1. Fe3Al in Fm-3m, (001) in-plane biaxial strain of -1%: TASK density of states within about 0.2 eV of the Fermi energy 0.732 states/eV per atom, ⟨v_F⟩ 3.631 10⁵ m/s, spin polarization P close to the Fermi level -61.56 %, largest atomic spin magnetic moment 2.761 Bohr magnetons [lab value: unstrained Fe3Al (Fm-3m): ordered moment 1.46 μB (for Fe, Fe II site, average)]
2. BaBe2Sb2 in I4/mmm: MACE-MPA-0 (machine-learned potential) (remark: without LO-TO splitting) highest-frequency Γ mode without LO–TO splitting 439 cm-1
3. SrBaNBr in R-3m: HSE calculated direct band gap 2.441 eV
4. BaCdSn2Te4 in P2/m: mBEEF formation energy -0.61 eV/atom
5. Ta4NiCo in I422, uniaxially strained by +1.5% along [001]: DFT-LDA V/N 14.9 Å³/atom
6. BNbO4 in F-43m, (001) in-plane biaxial strain of +1%: PBEsol+DMFT largest screened d-shell local moment in the paramagnetic phase 0.000 Bohr magnetons, largest unscreened (instantaneous) d-shell local moment 1.413 Bohr magnetons
7. CsTlO2 in R-3m, (0001) in-plane biaxial strain of -0.75%: GGA-PBEsol ε_s 16.5
8. Cs3AuO in Pm-3m: GGA-PBEsol formation energy -0.65 eV/atom